Simulation summary

compound; space group; theory; volume [Å³ per atom]
TiNaOF₃; Cc, monoclinic; r²SCAN; 13.2